DFT results

CaZr(PO4)2 (space group I-4m2, No. 119)
functional: HSE06
theoretical band gap: 5.73 eV

Rb5AgP2 (space group Immm, No. 71)
functional: HSE06
theoretical band gap: 0.51 eV